Computed values

- PdAuIn2 (P-3m1), (10-10) surface, 7.3 Å film: BEEF-vdW electron work function 4.1 eV
- InGa2As3 (Pmm2), Pb substituting for Ga (site 2 of 3), 1 in 8: HSE06 computed largest energy gap near the Fermi level 0.267 eV, computed gap between the highest occupied and lowest unoccupied levels 0.000 eV
- Br2 C1 Y2 (R-3m), free-standing 2D crystal, 1L: HSE06+D3 electron band mass 0.37 m₀
- (110) Au1 Zr3 surface (P4/mmm), 9.0 Å slab: HISS+SOC (remark: doubtful: it includes the strain energy of another functional's geometry) surface energy 1.7 J/m^2
- Gd1 Ge2 Mn1 O7 (Cmme), Se_O defect (next to 2 Ge), 1 out of 28: PBEsol net magnetic moment of the simulation cell (spin only) 44 Bohr magnetons, max. atomic spin moment ms 6.869 Bohr magnetons
- zeta-Nb2O5, Ge_Nb defect, 1 out of 8: optB86b-vdW (remark: doubtful) computed largest energy gap near the Fermi level 2.305 eV [measured: Nb2O5 (phase not stated): band gap 3.4 eV (n-type)]
- Si2 Ti1 (C2/c), Ta_Ti defect, 1 out of 10: r2SCAN energy of substitution 0.7 eV
- (100) Ce1 Ni2 Si2 surface (I4/mmm), 6.0 Å slab: PBEsol+SOC total magnetic moment per atom 0.1 Bohr magnetons per atom